First-principles data

When the (11-20) surface of Ti2GaC (space group R3m) (6.1 Å film) is calculated with optB88-vdW, the density of states within about 0.2 eV of the Fermi level is 0.895 states/eV per atom.